DFT (PBE) run on TaNbO₅ (Pm, No. 6), neutral oxygen vacancy defect (site 3 of 5), 28-atom cell, chemical potentials of the pure elements finished: energy of formation = 5.37 eV
BLYP run on cubic perovskite KTaO₃, neutral potassium vacancy defect, 35-atom cell, chemical potentials of the pure elements (remark: doubtful: it includes the strain energy of another functional's geometry) finished: energy of formation = 3.85 eV
SevenNet-0 (machine-learned potential) run on ZrTe₂ (P3̄m1, No. 164), neutral hydrogen interstitial, in the tellurium-rich limit, using a cell of 27 atoms (remark: doubtful: it includes the strain energy of another functional's geometry) finished: energy of formation = 0.11 eV
SCAN run on rhombohedral GeTe, neutral germanium vacancy defect, in the tellurium-rich limit, using a cell of 32 atoms (remark: doubtful: it includes the strain energy of another functional's geometry) finished: energy of formation = 0.72 eV
DFT (PBE) run on Mg5Ge (R32), neutral Mg vacancy (next to 2 Ge and 10 Mg), 24-atom cell, Mg-rich (remark: doubtful) finished: energy of formation = 0.53 eV
MACE-MPA-0 (machine-learned potential) run on NaSbO₂ (C2/c, No. 15), neutral sodium vacancy defect, 32-atom cell, chemical potentials of the pure elements finished: energy of formation = 2.00 eV
DFT (PBE) run on cubic ZnS, neutral copper interstitial, in the zinc-rich limit, using a cell of 32 atoms finished: energy of formation = 2.92 eV
PBE+D3 run on Ga4Al2N3P3 (P3m1), neutral P-on-Ga antisite (site 2 of 4), 36-atom cell, from the pure elements (remark: doubtful: it includes the strain energy of another functional's geometry) finished: energy of formation = 0.61 eV
DFT (PBEsol) run on rock-salt HfN, neutral hydrogen interstitial, in the nitrogen-rich limit, using a cell of 32 atoms finished: energy of formation = 1.39 eV
DFT (PBE) run on Ti₂NbN₃ (I4/mmm, No. 139), neutral niobium vacancy defect, 30-atom cell, chemical potentials of the pure elements finished: energy of formation = 0.93 eV
PBE+D3(BJ) run on CuBiSCl₂ (Cmcm, No. 63), neutral bismuth interstitial, 30-atom cell, chemical potentials of the pure elements finished: energy of formation = 3.21 eV
AM05 run on cubic ZrN, neutral hydrogen interstitial, in the zirconium-rich limit, using a cell of 32 atoms (remark: doubtful: it includes the strain energy of another functional's geometry) finished: energy of formation = 1.42 eV
DFT (PBE) run on ordered Sc₀.₈In₀.₂N (R3̄m, No. 166), neutral oxygen interstitial, 30-atom cell, chemical potentials of the pure elements finished: energy of formation = 0.41 eV
MACE-MPA-0 (machine-learned potential) run on Ga₆P₅As (P3m1, No. 156), neutral phosphorus vacancy defect (site 2 of 5), 36-atom cell, chemical potentials of the pure elements finished: energy of formation = 2.84 eV
DFT (PBE) run on SrLaCuO4 (I4mm), neutral La vacancy, 35-atom cell, from the pure elements (remark: doubtful: it includes the strain energy of another functional's geometry) finished: energy of formation = 10.33 eV
DFT-LDA run on BaAl₂ (Fd3̄m, No. 227), neutral aluminum vacancy defect, in the aluminum-rich limit, using a cell of 24 atoms (remark: doubtful: it includes the strain energy of another functional's geometry) finished: energy of formation = 1.17 eV
DFT-LDA run on ordered In₀.₅Ga₀.₅P₀.₇₅As₀.₂₅ (R3m, No. 160), neutral indium-on-gallium antisite (next to 1 As and 3 P), 32-atom cell, chemical potentials of the pure elements (remark: doubtful: it includes the strain energy of another functional's geometry) finished: energy of formation = 0.05 eV
DFT (PBEsol) run on ZnAg₃ (P6₃/mmc, No. 194), neutral zinc-on-silver antisite, in the silver-rich limit, using a cell of 24 atoms finished: energy of formation = 0.08 eV
MACE-MPA-0 (machine-learned potential) run on Mg4GeSiO8 (P3m1), neutral O vacancy (site 4 of 4), 28-atom cell, from the pure elements finished: energy of formation = 4.51 eV
RPBE run on YScN₂ (Cm, No. 8), neutral yttrium-on-scandium antisite (site 1 of 3), 36-atom cell, chemical potentials of the pure elements (remark: doubtful: it includes the strain energy of another functional's geometry) finished: energy of formation = 0.75 eV
PET-MAD-S 1.6 (machine-learned potential) run on Ge₃C (P6₃mc, No. 186), neutral germanium vacancy defect (next to 1 C), in the carbon-rich limit, using a cell of 32 atoms finished: energy of formation = 1.53 eV
MACE-MPA-0 (machine-learned potential) run on ordered Ga₀.₅Al₀.₅BN₂ (P3m1, No. 156), neutral aluminum-on-boron antisite (4-fold site), 32-atom cell, chemical potentials of the pure elements finished: energy of formation = -0.80 eV
MACE-MPA-0+D3(BJ) (machine-learned potential) run on ordered Sb₂Se₀.₅Te₂.₅ (P1̄, No. 2), neutral hydrogen interstitial, 30-atom cell, chemical potentials of the pure elements finished: energy of formation = 0.74 eV
DFT (r2SCAN) run on NaSb2 (Fd-3m), neutral Sb vacancy, 48-atom cell, Sb-rich (remark: doubtful: the cell's symmetry or starting geometry may have kept it from a lower structure) finished: energy of formation = 0.53 eV
PET-OMat-S (machine-learned potential) run on SnPtS2Se2 (P-3m1), neutral S interstitial, 24-atom cell, from the pure elements (remark: doubtful: it includes the strain energy of another functional's geometry) finished: energy of formation = 2.27 eV
DFT (r2SCAN) run on Hf₃CN₂ (P2₁/m, No. 11), neutral carbon vacancy defect, 24-atom cell, chemical potentials of the pure elements finished: energy of formation = 2.57 eV
MACE-MPA-0 (machine-learned potential) run on B2 IrAl, neutral aluminum vacancy defect, in the aluminum-rich limit, using a cell of 64 atoms finished: energy of formation = 2.42 eV
DFT (PBE) run on ordered Cd₀.₇₅Zn₀.₂₅S (P4̄2m, No. 111), neutral sulfur vacancy defect, (001) biaxial strain ε = -0.5%, 32-atom cell, relative to the pure elements (remark: doubtful: it includes the strain energy of another functional's geometry) finished: energy of formation = 1.82 eV
DFT (PBEsol) run on bcc Fe, neutral vacancy, 32-atom cell, chemical potentials of the pure elements finished: energy of formation = 2.47 eV [experimental value: Fe (Im-3m): vacancy formation energy 154 kJ/mol]
MACE-MPA-0 (machine-learned potential) run on Au₃Ag (R3̄m, No. 166), neutral gold vacancy defect (site 1 of 4), in the gold-rich limit, using a cell of 32 atoms finished: energy of formation = 0.40 eV
SevenNet-0+D3(BJ) (machine-learned potential) run on Mg3Zn2O5 (C2/m), neutral Zn vacancy, 30-atom cell, from the pure elements finished: energy of formation = 4.50 eV
DFT (r2SCAN) run on ordered Cd₀.₅Hg₀.₅Te (P3m1, No. 156), neutral tellurium vacancy defect (next to 1 Cd and 3 Hg), 36-atom cell, chemical potentials of the pure elements finished: energy of formation = 2.27 eV